Calculated properties

The (11-20) surface plane of BiInO3 (bismuth indate) (space group R3c) (8.8 Å film) was studied in r2SCAN+D3(BJ), where its surface energy equals 1.26 J/m².
Ti4GeC2S (space group Amm2) was studied in DFT (r2SCAN), where its density of states within about 0.4 eV of the Fermi level equals 0.372 states/eV per atom.